compound, symmetry, theory, magnetic moment per atom [Bohr magnetons per atom]
RbMg4Bi3, P4/mmm, r2SCAN+rVV10, 0.00